First-principles data

## ZrMoN2 [#187], tungsten at the molybdenum position (W_Mo), dopant: W, 25%
r2SCAN results
density of states within about 0.4 eV of the Fermi level: 0.385 states/eV per atom

## V3MoO8 [#71]
LAK results
density of states within about 0.4 eV of the Fermi level: 0.332 states/eV per atom
spin polarisation near the Fermi level: 94.64 %
largest spin moment on one atom: 1.414 μB